## C16H15N3O6 (space group P1)
DFT-r2SCAN results
r2SCAN-calculated gap in the absence of spin-orbit effects: 1.97 eV

## La2GaAl7 (space group P-4m2)
DFT-r2SCAN results
average volume per atom: 21 Å³/atom

## Au1 Ba1 Ge2 (space group #63)
DFT-r2SCAN results
zz component of the Ba electric-field-gradient tensor in its principal axis system: 2.54 ×10²¹ V/m²
EFG asymmetry (Ba): 0.68
abs(C$_Q$) for Ba: 14.5 MHz
highest pure quadrupole resonance frequency of barium: 7.78 MHz

## Li6Zr2O7 (space group C2/c)
DFT-r2SCAN results
m$_h$* (∥ b): 1.2 m₀
m*$_h$ (2° off [10$\bar{1}$]): 2.6 m₀
m*$_h$ (4° off [101]): 8.9 m₀